Al incorporated on the C sublattice in 4H-silicon carbide (space group No. 186) (4H polytype, hexagonal (h) C site, charge -1) was studied in PBEsol (partly with r2SCAN force constants) + T-matrix (remark: not checked against measurements; the defect's scattering is probably a little low; a charged defect's resonance can depend on the cell's size; from a small supercell, whose images affect the defect strongly), where its lowest resonant phonon-scattering frequency (sharp or broad, from the scattering phase shifts) equals 5.3 THz.